{"compound": "RbInAs", "space_group": "C2/m", "method": "MACE-MPA-0 (machine-learned potential)", "lowest optical phonon at the zone centre (negative if imaginary) [cm⁻¹]": 49.05}
{"compound": "WCu8", "space_group": "I4/mmm", "method": "PET-OMat-S (machine-learned potential)", "lowest optical phonon at the zone centre (negative if imaginary) [cm⁻¹]": -63.87}
{"compound": "Zr5Ni4Al", "space_group": "P4/m", "method": "MACE-MPA-0 (machine-learned potential)", "lowest optical phonon at the zone centre (negative if imaginary) [cm⁻¹]": 71.73}
{"compound": "HfPtNi2Al4", "space_group": "R3m", "method": "SevenNet-0 (machine-learned potential)", "lowest optical phonon at the zone centre (negative if imaginary) [cm⁻¹]": 68.56}
{"compound": "Cr2TaZrC4", "space_group": "P2/m", "method": "GGA-PBEsol", "remark": "not the ground state", "lowest optical phonon at the zone centre (negative if imaginary) [cm⁻¹]": -58.98}
{"compound": "Zn3NbAu4", "space_group": "P4/mmm", "method": "r²SCAN", "lowest optical phonon at the zone centre (negative if imaginary) [cm⁻¹]": 40.99}
{"compound": "LaPtGaSi", "space_group": "Cmcm", "method": "PET-OMat-S (machine-learned potential)", "lowest optical phonon at the zone centre (negative if imaginary) [cm⁻¹]": 69.16}
{"compound": "Ir12Co2Ni", "space_group": "I4/m", "method": "PET-OMat-S (machine-learned potential)", "lowest optical phonon at the zone centre (negative if imaginary) [cm⁻¹]": 109.3}
{"compound": "Fe5GaGe2", "space_group": "I4/mmm", "method": "DFT-LDA", "lowest optical phonon at the zone centre (negative if imaginary) [cm⁻¹]": 133.2}
{"compound": "AuAgCl5", "space_group": "C2/m", "method": "SevenNet-0 (machine-learned potential)", "remark": "doubtful: it relaxed to a cell whose proportions differ from the given one's by over 8%", "lowest optical phonon at the zone centre (negative if imaginary) [cm⁻¹]": 30.80}
{"compound": "BaGeBi2", "space_group": "Cmcm", "method": "PET-MAD-S 1.6 (machine-learned potential)", "remark": "doubtful: it relaxed to a cell whose proportions differ from the given one's by over 8%", "lowest optical phonon at the zone centre (negative if imaginary) [cm⁻¹]": -42.70}
{"compound": "SmSb2O4Cl", "space_group": "P4/mmm", "method": "SevenNet-l3i5 (machine-learned potential)", "lowest optical phonon at the zone centre (negative if imaginary) [cm⁻¹]": 56.38}
{"compound": "Ca2HgO3", "space_group": "Immm", "method": "GGA-PBEsol", "lowest optical phonon at the zone centre (negative if imaginary) [cm⁻¹]": 73.06, "mean electronic relative permittivity": 5.986, "long-wavelength refractive index (mean over directions)": 2.447}
{"compound": "Nb3Al4", "space_group": "Immm", "method": "SevenNet-0 (machine-learned potential)", "remark": "doubtful: it relaxed to a cell whose proportions differ from the given one's by over 8%", "lowest optical phonon at the zone centre (negative if imaginary) [cm⁻¹]": 32.70}
{"compound": "Cu2CdSnO4", "space_group": "Imm2", "method": "SevenNet-0 (machine-learned potential)", "remark": "not the ground state", "lowest optical phonon at the zone centre (negative if imaginary) [cm⁻¹]": 30.48}
{"compound": "Sn5Se4Te", "space_group": "I4/mmm", "method": "PET-OMat-S (machine-learned potential)", "lowest optical phonon at the zone centre (negative if imaginary) [cm⁻¹]": -48.94}
{"compound": "LiSeAsO", "space_group": "Cm", "method": "optPBE-vdW", "lowest optical phonon at the zone centre (negative if imaginary) [cm⁻¹]": -154.5}
{"compound": "WPd8", "space_group": "I4/mmm", "method": "GGA-PBEsol", "lowest optical phonon at the zone centre (negative if imaginary) [cm⁻¹]": 113.7}
{"compound": "CF4", "space_group": "C2/c", "system": "at 2 GPa", "method": "vdW-DF-C09", "lowest optical phonon at the zone centre (negative if imaginary) [cm⁻¹]": 54.68}
{"compound": "Hf3NiC", "space_group": "Cmcm", "method": "GGA-PBEsol", "lowest optical phonon at the zone centre (negative if imaginary) [cm⁻¹]": 77.48}
{"compound": "Li2ScRuO6", "space_group": "Fm-3m", "method": "GGA-PBEsol", "lowest optical phonon at the zone centre (negative if imaginary) [cm⁻¹]": -184.8}
{"compound": "AgAlGeS4", "space_group": "I-4", "method": "PET-OMAD-S+D3(BJ) (machine-learned potential)", "lowest optical phonon at the zone centre (negative if imaginary) [cm⁻¹]": 59.86}
{"compound": "ordered PtIn0.2Al0.8", "space_group": "P4/mmm", "method": "GGA-PBEsol", "lowest optical phonon at the zone centre (negative if imaginary) [cm⁻¹]": 19.50}
{"compound": "Mn2Ni5Co", "space_group": "P3m1", "method": "SevenNet-l3i5 (machine-learned potential)", "lowest optical phonon at the zone centre (negative if imaginary) [cm⁻¹]": 59.66}
{"compound": "Ca2CdO2I2", "space_group": "C2/m", "method": "GGA-PBEsol", "lowest optical phonon at the zone centre (negative if imaginary) [cm⁻¹]": 53.64, "onset of strong absorption (10 per μm) [eV]": 3.726, "reflectance at 589 nm [%]": 17.28, "refractive index at 589 nm": 2.423, "extinction coefficient at 589 nm": 0.000, "refractive index at 193 nm": 2.052}
{"compound": "Ge2Hg2STe3", "space_group": "P4/mmm", "method": "SevenNet-0 (machine-learned potential)", "lowest optical phonon at the zone centre (negative if imaginary) [cm⁻¹]": -90.52}
{"compound": "MgInF5", "space_group": "C2/c", "method": "MACE-MPA-0 (machine-learned potential)", "lowest optical phonon at the zone centre (negative if imaginary) [cm⁻¹]": 61.48}
{"compound": "Pb2LaTaO6", "space_group": "R-3", "method": "GGA-PBEsol", "lowest optical phonon at the zone centre (negative if imaginary) [cm⁻¹]": 56.44, "mean electronic relative permittivity": 6.173, "long-wavelength refractive index (mean over directions)": 2.485, "birefringence (extraordinary less ordinary index)": 0.059}
{"compound": "MgTiAg4", "space_group": "Cmmm", "method": "HSE", "lowest optical phonon at the zone centre (negative if imaginary) [cm⁻¹]": 30.16}
{"compound": "Cd7STe6", "space_group": "I-4m2", "method": "Stillinger-Weber (force field)", "lowest optical phonon at the zone centre (negative if imaginary) [cm⁻¹]": 30.59}
{"compound": "ZrGe3", "space_group": "Cmcm", "method": "PET-MAD-S 1.6 (machine-learned potential)", "lowest optical phonon at the zone centre (negative if imaginary) [cm⁻¹]": 55.51}
{"compound": "TaCoSn", "space_group": "P-62m", "method": "PET-OMat-S (machine-learned potential)", "lowest optical phonon at the zone centre (negative if imaginary) [cm⁻¹]": -95.55}